DFT results

1. SnGeSi₇C₃ (Cm): DFT-r2SCAN average distance between Ge and its 3 nearest neighbours 2.083 Å, average distance between Sn and its 3 nearest neighbours 2.444 Å
2. ordered Cd₀.₂Zn₀.₈S₀.₆Te₀.₄ (Imm2): DFT-r2SCAN CBM effective mass 0.15 m_0
3. SrCaGe (P4/nmm): TASK harmonic mean of the directional hole effective masses 0.561 m_0
4. Zr₄SnSe₁₀ (C2/m): r2SCAN+rVV10 (remark: doubtful: it includes the strain energy of another functional's geometry) formation energy -1.33 eV/atom
5. Cd3HgSe3Te (P3m1): DFT-r2SCAN lattice constant a 4.421 Å, c 14.41 Å
6. La₂AsTe(101̄0) slab (R3̄m), film 11.4 angstroms in thickness: DFT-r2SCAN N(E) within ~0.2 eV of E_F 0.514 states/eV per atom
7. ordered In₀.₂₅Ga₀.₇₅Sb (R3m), neutral In-on-Ga antisite (site 6 of 6), 48-atom simulation cell, with respect to the elemental phases: DFT (LDA) (remark: doubtful: it includes the strain energy of another functional's geometry) energy of formation 0.00 eV
8. ordered In₀.₂Ga₀.₈As₀.₆Sb₀.₄(112̄0) slab (R3m), film 4.2 angstroms in thickness: SG4 (remark: doubtful: it includes the strain energy of another functional's geometry) surface energy γ 0.45 J/m²
9. La₄PdZn(101) slab (P4/mcc), film 7.0 angstroms in thickness: DFT-PBEsol ⟨d_NN⟩ 2.981 Å, height difference between the highest and lowest nuclei in the film 5.293 Å, shortest nearest-neighbor distance 2.889 Å
10. Pd4Au4Ag, (100) film, about 8 Å thick (on the ordered crystal's own axes), with Cu for the outermost Au: DFT-PBEsol work function Φ 4.86 eV
11. Ga₄BP₄Sb, slab cut parallel to the (112̄0) plane, with a thickness of about 8 Å, orientation given in the ordered crystal's own axes: HISS (remark: doubtful: this k-mesh is coarse for a metal) E_vac − E_CBM 4.14 eV
12. TaMn4Al3 (P4/mmm), (110) surface, 8.5 Å film: DFT-r2SCAN ⟨d_NN⟩ 2.608 Å, height difference between the highest and lowest nuclei in the film 7.495 Å, shortest nearest-neighbor distance 2.580 Å
13. CaY2Cu2Al7 (R-3m), Ga substituting for Al (6-fold site), 1 in 28: DFT-r2SCAN lattice constant a 5.508 Å, c 25.39 Å, average bond length at the dopant site (6 nearest neighbors) 2.768 Å, volumetric strain based on volume per atom -0.147 %
14. huntite-type ErAl₃B₄O₁₂, neutral vacancy on the B sublattice (site 1 of 2), simulation box of 40 atoms: DFT-r2SCAN M_tot per cell 9 μB, maximum spin magnetic moment on a single atom 2.965 μB
15. beta-TeO₃, Y substituting for Te, substituted fraction x = 1/8: DFT-r2SCAN M_tot per cell 3 μB, maximum spin magnetic moment on a single atom 0.297 μB
16. Fe₂CoPt(100) slab (I4̄m2), film 3.6 angstroms in thickness: HISS (remark: doubtful: the cells may be in different spin or electronic states, so their differences needn't come from the stated change) N(E) within ~0.2 eV of E_F 0.219 states/eV per atom, spin polarisation of the electronic states near the Fermi level 5.49 %, maximum spin magnetic moment on a single atom 3.459 μB